(101) Cd2HgS3 surface in Cc, no. 9 by r²SCAN+rVV10 -> specific surface energy 0.51 J/m^2
Mn8La18GeSb36 in C2, no. 5 by r2SCAN -> crystal density 6.55 g/cm3, signed distance to the hull of all other phases (positive above) 34 meV per atom, atomization energy per atom 3.96 eV per atom, electronic DOS g(E_F) 0.14 per eV per atom